First-principles data

According to PBEsol on r2SCAN+rVV10 geometries, the Ruddlesden–Popper (RP) compound Sr2TiO4 (I4/mmm, zero stress, ideal RP cell axes, a ≤ b) (remark: this method missed its lab check) has an optical permittivity along a of 5.14, an optical permittivity along b of 5.14 and an optical permittivity along c of 4.82.
According to PBEsol on r2SCAN+rVV10 geometries, TiO2 in its rutile form (commensurately strained (001) film on IrO2, P42/mnm structure, indexed on the ideal rutile cell with a ≤ b) (remark: this method missed its lab check) has an optical permittivity along a of 7.64, an optical permittivity along b of 7.64 and an optical permittivity along c of 8.68.
According to LDA, a SrTiO3–BaZrO3 perovskite superlattice with (110) orientation (3 and 1 cation planes in turn, stress-free, space group Pmc21, pseudocubic axes a ≤ b) (remark: the same calculation in PBEsol on the r2SCAN+rVV10 structure missed its lab check; its symmetry isn't settled) has an optical permittivity along a of 5.82, an optical permittivity along b of 5.82 and an optical permittivity along c of 5.40.
According to LDA, a NaCl-type MgO–BeO superlattice with (001) orientation (alternating 2 and 2 cation layers, zero stress, space group P4/nmm, pseudocubic axes with a ≤ b) (remark: the same calculation in PBEsol on the r2SCAN+rVV10 structure missed its lab check; the rock-salt cell is probably only metastable; the structure is a saddle, not a minimum) has an optical permittivity along a of 3.49, an optical permittivity along b of 3.49 and an optical permittivity along c of 3.31.
According to LDA, perovskite (SrTiO3)_8 containing 4 substitutional Hf at Ti positions (one SQS supercell, zero stress, Cc symmetry, a_pc ≤ b_pc ≤ c_pc) (remark: the same calculation in PBEsol on the r2SCAN+rVV10 structure missed its lab check; its symmetry isn't settled) has an optical permittivity along a of 5.19, an optical permittivity along b of 5.16 and an optical permittivity along c of 5.16.
According to PBEsol on r2SCAN+rVV10 geometries, a (001)-oriented TiO2/SiO2 superlattice in the rutile structure (repeated bilayer of 3 and 1 cation planes, free of stress, Amm2, ideal rutile basis ordered so that a ≤ b) (remark: this method missed its lab check) has an optical permittivity along a of 6.22, an optical permittivity along b of 6.22 and an optical permittivity along c of 7.48.
At the LDA level, a NaCl-type MgO–BeO superlattice with (001) orientation (2 and 1 cation planes in turn, stress-free, space group Cmc21, pseudocubic axes a ≤ b) (remark: the same calculation in PBEsol on the r2SCAN+rVV10 structure missed its lab check; the rock-salt cell is probably only metastable; functionals give different forms of the rock-salt cell; functionals give different space groups) shows an optical permittivity along a of 3.15, an optical permittivity along b of 3.15 and an optical permittivity along c of 3.22.
At the PBEsol on r2SCAN+rVV10 geometries level, LaInO3 in its perovskite form (equilibrium Pnma lattice, pseudocubic axes a, b, c from shortest to longest) (remark: this method missed its lab check) shows an optical permittivity along a of 4.86, an optical permittivity along b of 4.99 and an optical permittivity along c of 4.99.
At the PBEsol level, anatase TiO2:La,Ta (1 La and 1 Ta at Ti sites, 8-formula-unit cell) (most stable of the configurations tested, unstressed, P1 space group, axes in the ideal anatase setting with a ≤ b) (remark: the same calculation in PBEsol on the r2SCAN+rVV10 structure missed its lab check) shows an optical permittivity along a of 6.03, an optical permittivity along b of 5.87 and an optical permittivity along c of 5.46.
At the PBEsol on r2SCAN+rVV10 geometries level, perovskite BaTiO3:Ga,F (1 Ga_Ti + 1 F_O per 8 f.u.) (stress-free monoclinic Cm phase, most stable ordering found, pseudocubic frame with a ≤ b ≤ c) (remark: this method missed its lab check) shows an optical permittivity along a of 5.89, an optical permittivity along b of 5.89 and an optical permittivity along c of 5.35.
According to PBEsol, TiO2 in the rutile structure with Al on 2 of the Ti sites and 1 O site left vacant in 16 formula units (most stable structure found, P1 symmetry, (110) film epitaxially constrained to SnO2, axes referred to ideal rutile with a ≤ b) (remark: the same calculation in PBEsol on the r2SCAN+rVV10 structure missed its lab check; the rutile cell can't hold a distortion that may lower it; for one orientation of the dopants) has an optical permittivity along a of 5.63, an optical permittivity along b of 5.67 and an optical permittivity along c of 6.34.
According to PBEsol, perovskite CaTiO3 ((001) film clamped to the lattice of SrMoO3, space group Pmn21, pseudocubic axes a ≤ b) (remark: the same calculation in PBEsol on the r2SCAN+rVV10 structure missed its lab check) has an optical permittivity along a of 5.31, an optical permittivity along b of 5.31 and an optical permittivity along c of 5.80.
At the PBEsol level, perovskite CaTiO3 ((111) film clamped to the lattice of SrRuO3, space group Pc, pseudocubic axes a ≤ b ≤ c) (remark: the same calculation in PBEsol on the r2SCAN+rVV10 structure missed its lab check) shows an optical permittivity along a of 6.05, an optical permittivity along b of 6.05 and an optical permittivity along c of 5.83.
According to PBEsol on r2SCAN+rVV10 geometries, a SrTiO3–LaAlO3 perovskite superlattice with (001) orientation (alternating 1 and 1 cation layers, zero stress, space group P4bm, pseudocubic axes with a ≤ b) (remark: this method missed its lab check) has an optical permittivity along a of 5.42, an optical permittivity along b of 5.42 and an optical permittivity along c of 5.24.
According to PBEsol, perovskite SrTiO3 ((110) film clamped to the lattice of SrRuO3, space group Cc, pseudocubic axes a ≤ b) (remark: the same calculation in PBEsol on the r2SCAN+rVV10 structure missed its lab check) has an optical permittivity along a of 6.12, an optical permittivity along b of 6.12 and an optical permittivity along c of 6.07.
According to PBEsol on r2SCAN+rVV10 geometries, the Ruddlesden–Popper (RP) compound Sr2ZrO4 (Pbca (No. 61), (001) film strained biaxially by -2%, axes of the Ruddlesden-Popper aristotype cell, a ≤ b) (remark: this method missed its lab check) has an optical permittivity along a of 4.23, an optical permittivity along b of 4.23 and an optical permittivity along c of 4.20.
According to PBEsol on r2SCAN+rVV10 geometries, rutile TiO2 ((110) film strained 50% of the way to the lattice of MoO2, space group Imma, the ideal rutile cell's axes a ≤ b) (remark: this method missed its lab check) has an optical permittivity along a of 6.83, an optical permittivity along b of 6.83 and an optical permittivity along c of 8.56.
According to PBEsol on r2SCAN+rVV10 geometries, (Be, F) co-doped anatase TiO2 (1 Be_Ti + 2 F_O in 16 f.u.) (most stable of the configurations tested, unstressed, P1 space group, axes in the ideal anatase setting with a ≤ b) (remark: this method missed its lab check) has an optical permittivity along a of 6.39, an optical permittivity along b of 6.48 and an optical permittivity along c of 5.78.
According to PBEsol, rutile TiO2 with 2 La for Ti and 1 O vacancy in 8 formula units (lowest arrangement found, (001) film at -2% biaxial strain, space group P1, the ideal rutile cell's axes a ≤ b) (remark: the same calculation in PBEsol on the r2SCAN+rVV10 structure missed its lab check; the rutile cell is partly reconstructed) has an optical permittivity along a of 4.97, an optical permittivity along b of 5.02 and an optical permittivity along c of 5.38.
At the PBEsol level, perovskite (SrTiO3)_8 containing 1 substitutional Ge at Ti positions (stress-free, space group R3, pseudocubic axes a ≤ b ≤ c) (remark: the same calculation in PBEsol on the r2SCAN+rVV10 structure missed its lab check; its symmetry isn't settled) shows an optical permittivity along a of 6.02, an optical permittivity along b of 6.02 and an optical permittivity along c of 6.02.
At the PBEsol level, BaTiO3 in its perovskite form (biaxially strained (110) film, ε = -2%, Amm2 structure, pseudocubic axes a_pc ≤ b_pc) (remark: the same calculation in PBEsol on the r2SCAN+rVV10 structure missed its lab check) shows an optical permittivity along a of 6.03, an optical permittivity along b of 6.03 and an optical permittivity along c of 6.44.
At the PBEsol on r2SCAN+rVV10 geometries level, MgO:Be (rock salt, 4 Be_Mg in 16 f.u.) (epitaxial (001) film, in-plane biaxial strain of 0%, single quasirandom supercell with P1 symmetry, a ≤ b in pseudocubic notation) (remark: this method missed its lab check) shows an optical permittivity along a of 3.17, an optical permittivity along b of 3.18 and an optical permittivity along c of 3.17.
At the PBEsol level, a rutile cell of 8 TiO2 formula units in which cerium replaces 4 of the titanium atoms (one special quasirandom structure, relaxed to zero stress, P1, a ≤ b in the ideal rutile setting) (remark: the same calculation in PBEsol on the r2SCAN+rVV10 structure missed its lab check; the rutile cell is partly reconstructed) shows an optical permittivity along a of 6.57, an optical permittivity along b of 6.41 and an optical permittivity along c of 7.64.
According to PBEsol on r2SCAN+rVV10 geometries, a (110)-oriented TiO2/GeO2 superlattice in the rutile structure (1 and 1 cation planes in turn, stress-free, space group Pmmm, the ideal rutile cell's axes a ≤ b) (remark: this method missed its lab check) has an optical permittivity along a of 5.72, an optical permittivity along b of 5.72 and an optical permittivity along c of 6.78.
At the PBEsol level, BaZrO3 in its perovskite form (I4/mcm phase, (001) film, biaxial strain of -3%, a ≤ b in pseudocubic notation) (remark: the same calculation in PBEsol on the r2SCAN+rVV10 structure missed its lab check) shows an optical permittivity along a of 4.96, an optical permittivity along b of 4.96 and an optical permittivity along c of 5.01.
At the PBEsol level, Sn-substituted anatase TiO2 (4 Sn on Ti sites per 8 formula units) (one SQS supercell relaxed to zero stress, P2221 symmetry, parent anatase axes, a ≤ b) (remark: the same calculation in PBEsol on the r2SCAN+rVV10 structure missed its lab check) shows an optical permittivity along a of 5.22, an optical permittivity along b of 5.22 and an optical permittivity along c of 5.10.
At the LDA level, anatase TiO2:La,W (2 La and 1 W at Ti sites, 8-formula-unit cell) (most stable of the configurations tested, unstressed, P1 space group, axes in the ideal anatase setting with a ≤ b) (remark: the same calculation in PBEsol on the r2SCAN+rVV10 structure missed its lab check; the anatase cell is probably only metastable; the anatase cell is partly reconstructed) shows an optical permittivity along a of 5.38, an optical permittivity along b of 5.67 and an optical permittivity along c of 5.01.
According to PBEsol, perovskite SrTiO3 with 2 N substituting for O and 1 O vacancy per 4 formula units (lowest-energy config. found, stress = 0, SG P1, pseudocubic a ≤ b ≤ c) (remark: the same calculation in PBEsol on the r2SCAN+rVV10 structure missed its lab check) has an optical permittivity along a of 5.97, an optical permittivity along b of 6.34 and an optical permittivity along c of 6.18.
According to LDA, perovskite SrTiO3 with 1 In for Ti and 1 Nb for Ti in 4 formula units (lowest arrangement found, stress-free, space group P1, pseudocubic axes a ≤ b ≤ c) (remark: the same calculation in PBEsol on the r2SCAN+rVV10 structure missed its lab check) has an optical permittivity along a of 5.36, an optical permittivity along b of 5.39 and an optical permittivity along c of 5.37.
At the PBEsol level, NdGaO3 in its perovskite form (equilibrium Pnma lattice, pseudocubic axes a, b, c from shortest to longest) (remark: the same calculation in PBEsol on the r2SCAN+rVV10 structure missed its lab check) shows an optical permittivity along a of 4.78, an optical permittivity along b of 4.91 and an optical permittivity along c of 4.91.
At the PBEsol on r2SCAN+rVV10 geometries level, TiO2 in the rutile structure with Mg on 1 of the Ti sites and 1 O site left vacant in 8 formula units (minimum-energy arrangement among those tried, (110) film, biaxial in-plane strain = +2%, P1, ideal rutile coordinate system with a ≤ b) (remark: this method missed its lab check; for one orientation of the dopants) shows an optical permittivity along a of 5.80, an optical permittivity along b of 5.99 and an optical permittivity along c of 6.70.
At the PBEsol on r2SCAN+rVV10 geometries level, Ge-substituted anatase TiO2 (6 Ge on Ti sites per 8 formula units) (one SQS realization, zero-stress geometry, s.g. C2/m, axes in the parent anatase setting with a ≤ b) (remark: this method missed its lab check) shows an optical permittivity along a of 4.59, an optical permittivity along b of 4.60 and an optical permittivity along c of 4.64.